Calculated properties

otherwise H-saturated Si(110) surface, band of the bend of SiH bonded to three Si (4 modes per cell) beside the reacting site before the step SiH2Cl2(g) → SiHCl2* + H* (at two bonded surface atoms (bare Si and bare Si)), simulation cell of 1.3 nm² by DFT-PBEsol (remark: not checked against measurements; rough, from few k-points) → integrated IR absorption intensity per cell, summed over both in-plane polarisations 1100 km/mol
α-cristobalite SiO$_2$(101) slab bearing 4.9 single silanols (≡Si-OH) per square nanometer of surface, band of the bend of OH bonded to Hf and Si (mixed with the bend of OH bonded to Hf; Hf-O stretch of OH bonded to Hf; the lower in wavenumber of 2 such; 2 modes per cell) at the reacting site before the step Hf-O-H* + SiMe3(NMe2) → Hf-O-SiMe3* + HNMe2 (earlier: HfCl4 binds at O-H and loses Cl as HCl, then H2O replaces the grafted group's Cl with OH, releasing HCl (three times)), simulation cell of 1.6 nm² by DFT-PBEsol (remark: not checked against measurements; less sure, as it couples to atoms that were held) → integrated IR absorption intensity per cell, polarised along the surface normal 14 km/mol